Simulation summary

TiB2 in P6/mmm, vanadium diffusion via vacancies, Ti-site substitutional–vacancy pair, vacancy also on the Ti site by r2SCAN (remark: not checked against measurements; activation energies built on it missed their lab check) => migration energy in the (001) plane 6.00 eV, upper bound on the 3D migration barrier 8.82 eV, highest saddle-point energy for solute jumps, relative to the most stable solute–vacancy pair 6.00 eV